formula & symmetry & system & functional & valence band maximum below the vacuum level [eV] \\
\hline
ordered Mg$_{0.5}$Hg$_{0.5}$S (010) & Cm, no. 8 & 10.3 Å thick & r2SCAN meta-GGA & 6.24 \\